Computed values

compound  symmetry  case  method  remark  surface energy per unit area [J/m2]
TiGeSi (110) surface  F222  6.3 Å thick film  optB88-vdW  doubtful: it includes the strain energy of another functional's geometry  1.62
Ni2GeSi (100) surface  P21  9.2 Å thick film  MACE-MPA-0 (machine-learned potential)  -  0.72
CoIrSi2 (001) surface  P21  18.5 Å thick film  AM05  doubtful: it includes the strain energy of another functional's geometry  1.83
Fe2BaP2O8 (100) surface  P-1  12.1 Å thick film  vdW-DF-C09  doubtful: it includes the strain energy of another functional's geometry  0.82